Calculated properties

[r2SCAN] ScFe2Si2 [I4/mmm], (105) facet: E_vac − EF = 3.95 eV
[PBEsol] NdRhIn2 [Cmcm], (112) facet: E_vac − EF = 3.99 eV
[r2SCAN] Ta2Co21B6 [Fm-3m], (111) facet: E_vac − EF = 4.48 eV
[r2SCAN] BaMg2RhH8 [P42/mmc], (112) facet: E_vac − EF = 2.86 eV
[r2SCAN] K2NiF4-type Sr2CoO4, (001) facet: E_vac − EF = 3.12 eV
[r2SCAN] TiNb2C2 [C2/c], (10-1) surface: E_vac − EF = 3.84 eV
[r2SCAN] BaRh3Sn2 [P6/mmm], (21-31) facet: E_vac − EF = 3.46 eV
[r2SCAN] ZnTi4N3 [P63/mmc], (10-10) facet: E_vac − EF = 3.16 eV
[r2SCAN] Th2B2C3 [Pnnm], (121) surface: E_vac − EF = 2.82 eV
[r2SCAN] Mn5Co2 [C2/m], (20-3) facet: E_vac − EF = 3.71 eV
[r2SCAN] BaMg4Si3 [P4/mmm], (112) facet: E_vac − EF = 3.61 eV
[r2SCAN] LuIrPtSi2 [P4/nmm], (103) surface: E_vac − EF = 4.42 eV